CaScSb (I4/mmm) was studied in DFT (r2SCAN) (remark: without LO-TO splitting), where its highest optical phonon frequency at Γ equals 240 cm^-1.
In4Al2PBi5 (P3m1) was studied in DFT (PBEsol), where its B$_{0}$ equals 40 GPa.
BiGaO3 (Pcca) (+2.4% uniaxial strain along [001], other dimensions held) was studied in TASK, where its theoretical band gap equals 3.40 eV.
BaMgZn (P4/nmm) was studied in DFT (PBEsol), where its B$_{0}$ equals 20 GPa.
Within MACE-MPA-0 (machine-learned potential), Mo$_{2}$PtAu (Cmmm) is found to have a formation energy of 0.04 eV per atom.
Within DFT (PBEsol), ordered PtCd$_{0.5}$Zn$_{0.5}$ (Pmmm) is found to have an electron-phonon resistivity at 300 K of 3.7 μΩ-cm.
Ni$_{5}$SbTe$_{2}$ (I4/mmm) (at 4 GPa) was studied in LDA (VWN), where its DOS within ~0.2 eV of E$_{F}$ equals 0.702 states/eV per atom.
α-AgGaO$_{2}$ (R$\bar{3}$m) (-1% biaxial strain in the (0001) plane) was studied in hybrid DFT (HSE06), where its theoretical direct band gap equals 3.403 eV. Experiment gives unstrained AgGaO2 (β, Pna21) a band gap of 2.1 eV.
GaS (Pnnm) (+2% uniaxial strain along [100]) was studied in DFT (r2SCAN), where its unit-cell parameter a equals 5.585 Å, its cell length b equals 9.048 Å, its c equals 3.649 Å, its density ρ equals 3.666 g/cm³, its average distance from each atom to its closest neighbor equals 2.317 Å and its minimum first-shell coordination distance d$_{min}$ of S equals 2.317 Å. In experiments on unstrained GaS (P63/mmc), the density is 3.86 g/cm³ (298 K).
Within hybrid DFT (HSE06), YRhPtPd (Pmmm) is found to have a B$_{0}$ of 162 GPa.
Within hybrid DFT (HSE06), InAuSn (F$\bar{4}$3m) (on the lattice of InNiSn) is found to have a theoretical band gap of 0.00 eV.
Within hybrid DFT (HSE06), Ga5Al3Sb4As4 (Amm2) is found to have an average distance d$_{avg}$ from As to the 4 nearest atoms of 2.505 Å.